Computed values

A two-dimensional structure of Sr2SnI6 (C2/m) (1 ML) was studied in rVV10, where its electron affinity equals 3.76 eV.
A two-dimensional structure of ordered GaTe0.5Se0.5 (C2/m) (N = 2 layers) was studied in HSE06+D3(BJ), where its electron affinity equals 3.74 eV.
Within DFT-HSE06, Al3BP3As(010) surface (Pmm2) (film thickness 9.3 Å) is found to have an electron affinity of 4.68 eV.
Within DFT (LDA), the (100) surface of Sn2Ge3C (Imm2) (9.7 Å film) is found to have an electron affinity of 4.53 eV.
Within DFT-PBEsol, K2PbSeTe(010) surface (P21/m) (film thickness 6.8 Å) is found to have an electron affinity of 2.10 eV.
The (100) surface of Ca2MgAsSb (Cmc21) (8.8 Å film) was studied in DFT-r2SCAN, where its electron affinity equals 2.81 eV.
Within vdW-DF-C09, the (010) surface of Li2TlCl3 (Immm) (5.1 Å film) is found to have an electron affinity of 2.36 eV.
Within MS1, hexagonal K3Bi(0001) surface (P63/mmc) (film thickness 21.7 Å) is found to have an electron affinity of 1.95 eV.